First-principles data

Crystal  Space group  Functional  Remark  Photon energy at which the direct absorption coefficient reaches 1 μm⁻¹ [eV]  Computed E_onset − E_g [eV]  Photon energy at which the direct absorption coefficient reaches 10 μm⁻¹ [eV]  Direct-transition absorption coefficient α(589 nm) [per μm]  Ideal PCE at 0.5 μm absorber thickness (direct transitions only) [%]
NaSc2PaS6  R3  r²SCAN shifted to the HSE06 gap  -  3.06  0.09  3.29  0.00  3.8
YTiSi2O7  C2  r²SCAN+U shifted to the HSE06 gap  -  3.34  0.07  6.15  0.00  0.9
Sr6Y2Al4O15  C2  r²SCAN shifted to the HSE06 gap  -  6.06  0.34  6.88  0.00  0.0
Ba2ErInS5  Cmc21  r²SCAN+rVV10 shifted to the HSE06 gap  4f levels left out  2.85  0.10  3.94  0.00  6.2
Sm2GaSbO7  Imma  r²SCAN shifted to the HSE06 gap  4f levels left out  4.47  0.30  5.46  0.00  0.0
PbFCl-type PmOCl  -  r²SCAN shifted to the HSE06 gap  4f levels left out  6.72  0.59  6.97  0.00  0.0
Zn2TiO4  Imma  r²SCAN shifted to the HSE06 gap  -  3.87  0.71  4.22  0.00  0.2
MgZnV2O6  Cm  r²SCAN+U shifted to the HSE06 gap  -  3.34  0.16  4.05  0.00  1.8